Mn2Ti3W(PO4)6 (space group R3) / r2SCAN+U shifted to the HSE06 gap / computed optical absorption onset relative to E_g: 0.03 eV / absorption threshold for vertical transitions at α = 10 μm⁻¹: 1.88 eV / direct contribution to the absorption coefficient at 589 nm: 0.020 per μm / ideal solar cell efficiency for a 0.5 μm thick absorber with direct absorption only: 18.6 %
Cs3PbHg2Cl9 (space group P-3m1, no. 164) / r2SCAN+rVV10 shifted to the HSE06 gap / computed optical absorption onset relative to E_g: 1.47 eV / absorption threshold for vertical transitions at α = 10 μm⁻¹: 2.91 eV / direct contribution to the absorption coefficient at 589 nm: 0.00 per μm / ideal solar cell efficiency for a 0.5 μm thick absorber with direct absorption only: 4.0 %
Bi3CuO6 (space group P2/m, no. 10) / r2SCAN shifted to the HSE06 gap / computed optical absorption onset relative to E_g: 0.11 eV / absorption threshold for vertical transitions at α = 10 μm⁻¹: 1.69 eV / direct contribution to the absorption coefficient at 589 nm: 13 per μm / ideal solar cell efficiency for a 0.5 μm thick absorber with direct absorption only: 27.9 %
BaCoPuO5 (space group C2/c, no. 15) / r2SCAN+U shifted to the HSE06 gap / computed optical absorption onset relative to E_g: 0.37 eV / absorption threshold for vertical transitions at α = 10 μm⁻¹: 2.32 eV / direct contribution to the absorption coefficient at 589 nm: 0.00 per μm / ideal solar cell efficiency for a 0.5 μm thick absorber with direct absorption only: 13.6 %
MnCr2HfS6 (space group R3) / r2SCAN shifted to the HSE06 gap / computed optical absorption onset relative to E_g: 0.55 eV / absorption threshold for vertical transitions at α = 10 μm⁻¹: 2.12 eV / direct contribution to the absorption coefficient at 589 nm: 7.4 per μm / ideal solar cell efficiency for a 0.5 μm thick absorber with direct absorption only: 16.5 %
YbRe2O8 (space group P-3m1, no. 164) / r2SCAN+rVV10 shifted to the HSE06 gap / computed optical absorption onset relative to E_g: 0.03 eV / absorption threshold for vertical transitions at α = 10 μm⁻¹: 1.25 eV / direct contribution to the absorption coefficient at 589 nm: 37 per μm / ideal solar cell efficiency for a 0.5 μm thick absorber with direct absorption only: 26.2 %
Al2Np2O5 (space group P4/mmm, no. 123) / r2SCAN shifted to the HSE06 gap / computed optical absorption onset relative to E_g: 0.24 eV / absorption threshold for vertical transitions at α = 10 μm⁻¹: 2.42 eV / direct contribution to the absorption coefficient at 589 nm: 4.1 per μm / ideal solar cell efficiency for a 0.5 μm thick absorber with direct absorption only: 20.8 %
Cs2AuHI6 (space group I4/mmm, no. 139) / r2SCAN+rVV10 shifted to the HSE06 gap / computed optical absorption onset relative to E_g: 0.14 eV / absorption threshold for vertical transitions at α = 10 μm⁻¹: 1.87 eV / direct contribution to the absorption coefficient at 589 nm: 24 per μm / ideal solar cell efficiency for a 0.5 μm thick absorber with direct absorption only: 27.3 %
zinc thioindate (space group P-42m, no. 111) / r2SCAN shifted to the HSE06 gap / computed optical absorption onset relative to E_g: 0.04 eV / absorption threshold for vertical transitions at α = 10 μm⁻¹: 3.64 eV / direct contribution to the absorption coefficient at 589 nm: 0.00 per μm / ideal solar cell efficiency for a 0.5 μm thick absorber with direct absorption only: 10.9 %
TlSr2MnCl8 (space group P2/m, no. 10) / r2SCAN+U+rVV10 shifted to the HSE06 gap / computed optical absorption onset relative to E_g: 0.06 eV / absorption threshold for vertical transitions at α = 10 μm⁻¹: 4.46 eV / direct contribution to the absorption coefficient at 589 nm: 0.58 per μm / ideal solar cell efficiency for a 0.5 μm thick absorber with direct absorption only: 16.1 %
Na2TlBiBr6 (space group R3, no. 146) / r2SCAN shifted to the HSE06 gap with spin–orbit coupling / computed optical absorption onset relative to E_g: 0.03 eV / absorption threshold for vertical transitions at α = 10 μm⁻¹: 3.00 eV / direct contribution to the absorption coefficient at 589 nm: 0.00 per μm / ideal solar cell efficiency for a 0.5 μm thick absorber with direct absorption only: 10.2 %
Na2RhF6 (space group P4_2/mnm, no. 136) / r2SCAN shifted to the HSE06 gap / computed optical absorption onset relative to E_g: 0.02 eV / absorption threshold for vertical transitions at α = 10 μm⁻¹: 5.00 eV / direct contribution to the absorption coefficient at 589 nm: 0.00 per μm / ideal solar cell efficiency for a 0.5 μm thick absorber with direct absorption only: 4.0 %
manganese disulphide (space group P2_1/m, no. 11) / r2SCAN+rVV10 shifted to the HSE06 gap / computed optical absorption onset relative to E_g: 0.70 eV / absorption threshold for vertical transitions at α = 10 μm⁻¹: 1.68 eV / direct contribution to the absorption coefficient at 589 nm: 33 per μm / ideal solar cell efficiency for a 0.5 μm thick absorber with direct absorption only: 12.7 %
ordered Ga0.5Al0.5Se (space group I4/mcm, no. 140) / r2SCAN shifted to the HSE06 gap / computed optical absorption onset relative to E_g: 1.10 eV / absorption threshold for vertical transitions at α = 10 μm⁻¹: 2.47 eV / direct contribution to the absorption coefficient at 589 nm: 2.5 per μm / ideal solar cell efficiency for a 0.5 μm thick absorber with direct absorption only: 6.9 %
Ca2AuP (space group R-3m, no. 166) / r2SCAN+rVV10 shifted to the HSE06 gap / computed optical absorption onset relative to E_g: 0.47 eV / absorption threshold for vertical transitions at α = 10 μm⁻¹: 1.79 eV / direct contribution to the absorption coefficient at 589 nm: 18 per μm / ideal solar cell efficiency for a 0.5 μm thick absorber with direct absorption only: 11.2 %
C19H14Cl2N2O (space group P-1, no. 2) / r2SCAN+rVV10 shifted to the HSE06 gap / computed optical absorption onset relative to E_g: 0.03 eV / absorption threshold for vertical transitions at α = 10 μm⁻¹: 2.67 eV / direct contribution to the absorption coefficient at 589 nm: 0.00 per μm / ideal solar cell efficiency for a 0.5 μm thick absorber with direct absorption only: 9.1 %